Calculated properties

At the level of a mean-field microkinetic model on optB88-vdW//rev-vdW-DF2 (worse than guessing on published processes), thermal ALD of MoSi2 on Si-terminated hexagonal MoSi2(10-11) from MoBr4, then SiH4 (doses: 10 Pa for 2 s then 100 Pa for 10 s, with 5 s purges) (remark: this model missed its lab check; growth from the precursor alone may be false; some by-products' volatility is assumed; saturation is unsure, as dense layers rebuild the surface; a dose's limit may be the assumed depth at some temperatures) shows a lowest temperature of the ALD window (scanned from 50 to 400 °C) of 200 °C and a highest temperature of the ALD window (scanned from 50 to 400 °C) of 400 °C. At the level of a mean-field microkinetic model on r2SCAN+rVV10//rev-vdW-DF2 (worse than guessing on published processes), thermal ALD of Ni on Ni(111) from Ni(acac)2, then O2 (doses: 10 Pa for 2 s then 100 Pa for 10 s, with 5 s purges, acac: acetylacetonate) (remark: this model missed its lab check; the growth of metal is probably false, as such processes give oxides; the model has no sink for the precursor's carbon, so any that stays limits growth; saturation is unsure, as dense layers rebuild the surface) shows a lowest temperature of the ALD window (scanned from 50 to 400 °C) of 200 °C. According to a mean-field microkinetic model on rev-vdW-DF2 (worse than guessing on published processes), thermal ALD of Co on Co(0001) from Co(Me-amd)2, then O3 (doses: 10 Pa for 2 s then 100 Pa for 10 s, with 5 s purges, Me-amd: N,N'-dimethylacetamidinate) (remark: this model missed its lab check; the growth of metal is probably false, as such processes give oxides; may miss an oxide, with no Hubbard U; the model has no sink for the precursor's carbon, so any that stays limits growth; saturation is unsure, as dense layers rebuild the surface; rests on which adsorbates are assumed to crowd each other; the precursor may go on decomposing, so the real window may end far lower; the film may be impure) has a lowest temperature of the ALD window (scanned from 50 to 400 °C) of 300 °C. At the level of a mean-field microkinetic model on RPBE//rev-vdW-DF2 (worse than guessing on published processes), thermal ALD of W on W(110) from WF6, then SiH4 (doses: 10 Pa for 2 s then 100 Pa for 10 s, with 5 s purges) (remark: this model missed its lab check; some by-products' volatility is assumed) shows a lowest temperature of the ALD window (scanned from 50 to 400 °C) of 150 °C and a highest temperature of the ALD window (scanned from 50 to 400 °C) of 400 °C. At the level of a mean-field microkinetic model on optB88-vdW//rev-vdW-DF2 (worse than guessing on published processes), thermal ALD of Rh on Rh(211) from Rh(cod)Cp, then O3, then H2 (doses: 10 Pa for 2 s then 100 Pa for 10 s then 100 Pa for 10 s, with 5 s purges, cod: 1,5-cyclooctadiene) (remark: this model missed its lab check; every site acts as a step edge in the model; the precursor already loosens a ligand as it lands; the model has no sink for the precursor's carbon, so any that stays limits growth; saturation is unsure, as dense layers rebuild the surface; near this end, the cycles swing, perhaps falsely, and their mean is taken) shows a lowest temperature of the ALD window (scanned from 50 to 400 °C) of 200 °C. According to a mean-field microkinetic model on rev-vdW-DF2 (worse than guessing on published processes), ABC-type thermal ALD of Ru on Ru(10$\bar{1}$5) (A = Ru(acac)3, B = O$_2$, C = H$_2$) (doses: 10 Pa for 2 s then 100 Pa for 10 s then 100 Pa for 10 s, with 5 s purges, acac: acetylacetonate) (remark: this model missed its lab check; every site acts as a step edge in the model; the precursor already loosens a ligand as it lands; the model has no sink for the precursor's carbon, so any that stays limits growth; the precursor may go on decomposing, so the real window may end far lower; the film may be impure) has a lowest temperature of the ALD window (scanned from 50 to 400 °C) of 150 °C.